Simulation summary

| formula | case | method | remark | result |
|---|---|---|---|---|
| wet-etch step in which HBr in water breaks the Cd-Se bond of the CdSe cluster model Cd(OH)(H$_{2}$O)$_{2}$-SeH | microsolvated by 3 additional H2O, c(preassociated etchant) = 1 mol/L, entering ligand first adds to the metal center | r²SCAN-D4/SMD//B3LYP-D4 | this method missed its lab check; the metal has fewer neighbors than in many solids, so may react far more easily than its film; the metal may hold too few waters; ωB97M-V's barriers on metals are below measured ones | Gibbs free energy barrier at 25 °C (largest rise from the reactants or any preceding minimum) 50.6 kJ/mol; common logarithm of the transition-state theory (TST) rate per bond per second with 1 molar pre-associated etchant at 25 °C 3.9 |
| the aqueous cleavage of the Si-O bond of Si(OH)3-OHf(OH)3 (a cluster model of a silicate of Hf) by water (helped by H3PO4) | 3 further explicit waters, etchant at 1 mol/L, an alternative to the lowest path found, associative path | LC-ωPBE-D3(BJ)/SMD//B3LYP-D4 | this method missed its lab check; the metal has fewer neighbors than in many solids, so may react far more easily than its film; the metal may hold too few waters; forms with a further bridge, which can be much lower, were left out | Gibbs free energy barrier at 25 °C (largest rise from the reactants or any preceding minimum) 81.7 kJ/mol |
| splitting of Si(OSiH$_{3}$)$_{2}$(CH$_{3}$)–OSiH$_{3}$ (a cluster mimicking low-k organosilica) at the Si–O bond by HF and H$_{3}$O⁺ acting together in water | extra explicit H2O: 3, etchant: 1 mol/L, preassociated, mechanism: associative | LC-ωPBE-D3(BJ)/SMD//B3LYP-D4 | this method missed its lab check | Gibbs free energy barrier at 25 °C (largest rise from the reactants or any preceding minimum) 89.2 kJ/mol; common logarithm of the transition-state theory (TST) rate per bond per second with 1 molar pre-associated etchant at 25 °C -2.8 |
| reaction of the F⁻ anion with Si(OH)$_{2}$F–OSiH$_{3}$ (model compound for SiO$_{2}$) that cleaves the Si–O linkage in water | 1 M etchant, 4 more waters treated explicitly, associative channel | PBE0-D3(BJ)/SMD//B3LYP-D4 | this method missed its lab check | Gibbs free energy barrier at 25 °C (largest rise from the reactants or any preceding minimum) 64.8 kJ/mol; common logarithm of the transition-state theory (TST) rate per bond per second in 1 molar etchant at 25 °C 1.4 |
| aqueous cleavage of the Si-As bond of SiH2(OH)-AsH2 (a cluster model of arsenic-doped silicon) by HF with H3O⁺ | extra explicit H2O: 3, etchant: 1 mol/L, preassociated, mechanism: associative | r²SCAN-D4/SMD//B3LYP-D4 | this method missed its lab check | Gibbs free energy barrier at 25 °C (largest rise from the reactants or any preceding minimum) 52.6 kJ/mol; common logarithm of the transition-state theory (TST) rate per bond per second with 1 molar pre-associated etchant at 25 °C 3.6 |
| Ge-Ge bond oxidation of GeH(GeH$_{3}$)(OH)-GeH$_{3}$ (germanium cluster model) by H$_{2}$O$_{2}$ with HF in aqueous solution | nonconcerted oxidation, 3 additional explicit H₂O, 1 M preformed etchant complex | r²SCAN-D4/SMD//B3LYP-D4 | this method missed its lab check; ωB97M-V's barriers for Ge and SiGe are far above those from measured etch rates | Gibbs free energy barrier at 25 °C (largest rise from the reactants or any preceding minimum) 92.9 kJ/mol; common logarithm of the transition-state theory (TST) rate per bond per second with 1 molar pre-associated etchant at 25 °C -3.5 |
| the aqueous cleavage of the Al-N bond of Al(OH)F(H2O)-NHAl(OH)2(H2O) (a cluster model of AlN) by HF | 3 further explicit waters, etchant at 1 mol/L, a path on which the metal first binds the new group | LC-ωPBE-D3(BJ)/SMD//B3LYP-D4 | this method missed its lab check; the metal has fewer neighbors than in many solids, so may react far more easily than its film; the metal may hold too few waters; ωB97M-V's barriers on metals are below measured ones; forms with a further bridge, which can be much lower, were left out | Gibbs free energy barrier at 25 °C (largest rise from the reactants or any preceding minimum) 61.1 kJ/mol; common logarithm of the transition-state theory (TST) rate per bond per second in 1 molar etchant at 25 °C 2.1 |
| cleavage of the Si–Ge bond by aqueous HF$_{2}$⁻ in the SiH$_{2}$(GeH$_{3}$)-GeH$_{3}$ cluster model of SiGe | 1 M etchant, 2 more waters treated explicitly, associative channel, distinct from the lowest-lying path found | r²SCAN-D4/SMD//B3LYP-D4 | this method missed its lab check; ωB97M-V's barriers for Ge and SiGe are far above those from measured etch rates | Gibbs free energy barrier at 25 °C (largest rise from the reactants or any preceding minimum) 88.1 kJ/mol |
| reaction of the F⁻ anion with SiF$_{3}$–OSi(OH)$_{3}$ (model compound for SiO$_{2}$) that cleaves the Si–O linkage in water | 1 M etchant, 2 more waters treated explicitly, associative channel | LC-ωPBE-D3(BJ)/SMD//B3LYP-D4 | this method missed its lab check | Gibbs free energy barrier at 25 °C (largest rise from the reactants or any preceding minimum) 43.1 kJ/mol; common logarithm of the transition-state theory (TST) rate per bond per second in 1 molar etchant at 25 °C 5.2 |
| aqueous cleavage of the Si-C bond of Si(OH)F2-CH2SiH3 (a cluster model of SiC or SiCO) by water (helped by NH3) | 1 M etchant, 3 more waters treated explicitly, associative channel | PBE0-D3(BJ)/SMD//B3LYP-D4 | this method missed its lab check | Gibbs free energy barrier at 25 °C (largest rise from the reactants or any preceding minimum) 132.3 kJ/mol; common logarithm of the transition-state theory (TST) rate per bond per second in 1 molar etchant at 25 °C -10.4 |
| aqueous oxidation of the Si-As bond of SiH2(OH)-AsH2 (a cluster model of arsenic-doped silicon) by H2O2 with F⁻ | nonconcerted oxidation, 3 additional explicit H₂O, 1 M preformed etchant complex | ωB97M-V/C-PCM//B3LYP-D4 | this method missed its lab check | Gibbs free energy barrier at 25 °C (largest rise from the reactants or any preceding minimum) 58.6 kJ/mol; common logarithm of the transition-state theory (TST) rate per bond per second with 1 molar pre-associated etchant at 25 °C 2.5 |
| the aqueous cleavage of the Hf-O bond of Hf(OH)3-OTi(OH)3 (a cluster model of doped or mixed HfO2) by H3PO4 | 3 further explicit waters, etchant at 1 mol/L, a path on which the metal first binds the new group | ωB97M-V/SMD//B3LYP-D4 | this method missed its lab check; the metal has fewer neighbors than in many solids, so may react far more easily than its film; the metal may hold too few waters; ωB97M-V's barriers on metals are below measured ones; forms with a further bridge, which can be much lower, were left out | Gibbs free energy barrier at 25 °C (largest rise from the reactants or any preceding minimum) 68.1 kJ/mol; common logarithm of the transition-state theory (TST) rate per bond per second in 1 molar etchant at 25 °C 0.9 |